{"compound": "interstitially incorporated Rh in amorphous Cu50Zr50", "system": "initially placed in the largest voids and relaxed, averaged over sites", "method": "r²SCAN", "remark": "not checked against measurements; a learned potential made the glass; other atoms move most in some hops", "solution energy at the transition state of the lowest-barrier hop (bulk Rh reference) [eV]": -0.40}
{"compound": "Lu5Si3", "space_group": "P63/mcm", "system": "r2SCAN-optimized geometry", "method": "GGA-PBEsol", "G/A (ballistic) across (0001) [×10¹⁵ S/m²]": 0.231, "G/A (ballistic) across (10-10) [×10¹⁵ S/m²]": 0.207, "G/A (ballistic) across (11-20) [×10¹⁵ S/m²]": 0.207, "G/A (ballistic) across (10-11) [×10¹⁵ S/m²]": 0.229}
{"compound": "HF-aided aqueous reaction of water with the SiO2 model cluster SiF3-OSi(OH)3 that breaks the Si–O bond", "system": "extra explicit waters: 3, etchant: 1 M, mechanism: associative", "method": "r2SCAN-D4/SMD//B3LYP-D4", "remark": "this method missed its lab check; the change with temperature is unreliable", "log10 of the pseudo-first-order Eyring rate constant per bond in s⁻¹ at 80 °C and 1 mol/L etchant": 5.1}
{"compound": "CuCl2 (001)", "system": "ligand transfer Cl* + H(Me2amd) → Me2amd* + HCl (Me2amd = N,N'-dimethylacetamidinate), which hands Me2amd to a top Cu atom (originally bonded to 4 Cl), 1.67 nm² supercell", "method": "HSE06-D3(BJ)//r2SCAN+rVV10", "remark": "r2SCAN+rVV10 missed its lab check on barriers; a higher saddle may lie on the way; a lower magnetic state may exist; a lower path may exist; a surface atom is also pulled from its site; its electronic state is in doubt; the product has a lower form; the saddle may be that of another motion", "overall barrier including desorption (largest rise from any state to a later one) [eV]": 2.41}